Simulation summary

formula  space group  system  functional  result
ZrCoCu2  I4/mmm  neutral B interstitial (B(i)), supercell of 36 atoms  hybrid DFT (HSE06)  electronic DOS in a window of about ±0.4 eV centered on the Fermi energy 0.311 states/eV per atom
CoPd4Al5  P4/mmm  (110) facet, d_slab = 6.3 Å  DFT-PBEsol  WF 4.87 eV
Ta3W  R-3m  neutral W-site vacancy (V(W)), 32-atom supercell, W-rich conditions  PET-OMat-S (machine-learned potential)  E_form 3.55 eV
CaMo2Ge2C  P4/mmm  N substituting for C, 1 in 4  DFT-PBEsol  electronic DOS in a window of about ±0.4 eV centered on the Fermi energy 0.508 states/eV per atom